DFT results

AlGa4N2As3 (No. 160), +2% isotropic strain within the (0001) plane by DFT-PBEsol => density of states within about 0.2 eV of the Fermi energy 0.072 states/eV per atom, ΔE vs. the undeformed cell 6.980 meV per atom, direction-averaged in-plane stress σip (positive for tension) 3.390 GPa
PbSnV6 (No. 200) by DFT (LDA) => cell volume per atom 15 Å³ per atom